DFT results

r²SCAN+rVV10 run on α-cristobalite SiO₂(101) surface with 4.9 single silanol groups per nm², band of the O-H stretch of OH bonded to Hf (the 3rd highest in wavenumber of 3 such; one mode per cell) at the reacting site before the step Hf-O-H* + AlMe3 → Hf-O-AlMe2* + CH4 (earlier: HfCl4 binds at O-H and loses Cl as HCl, then H2O replaces the grafted group's Cl with OH, releasing HCl (three times)), 1.6 nm² supercell (remark: such values missed their lab check in r2SCAN+rVV10) finished: harmonic wavenumber = 3807 cm-1, anharmonic wavenumber (Morse estimate) = 3623 cm-1, harmonic wavenumber with D in place of H = 2771 cm-1